| Crystal | Symmetry | Theory | Result |
|---|---|---|---|
| RhNa2 | Fm-3m | TASK | DOS near E_F (about ±0.2 eV) 2.050 states/eV per atom; mean Fermi velocity ⟨v_F⟩ 0.866 10⁵ m/s; spin polarization near the Fermi level -99.99 %; largest local spin magnetic moment μ_spin 0.957 μB |
| Ag2ZnIn | R3m | LAK | DOS near E_F (about ±0.2 eV) 0.306 states/eV per atom; mean Fermi velocity ⟨v_F⟩ 11.23 10⁵ m/s |